DFT results

With r²SCAN+rVV10, we obtain for m-ZrO₂ (P21/c) (polar-phase (111) in-plane lattice, ε∥ = -1%, this phase in its lowest-energy epitaxial orientation) (remark: the monoclinic phase is strongly distorted) an ECN(Zr) of 6.3, an average length of bonds to Zr of 2.129 Å, an ECN(O) of 3.2 and an average length of bonds to O of 2.133 Å.